Q: What does GW (G0W0@PBE) give for C1 Li1 (space group Immm)?
A: The calculated bandgap is 5.42 eV.